Computed values

Task: estimate the HSE06 result for interstitial Mo in monoclinic HfO2 in P21/c (net spin 0 μB at charge +6 and 1 μB at charge +5) (remark: an unsure charge correction; such values missed their lab check).
Answer: emission linewidth at 0 K for electron capture by the +6 charge state 0.51 eV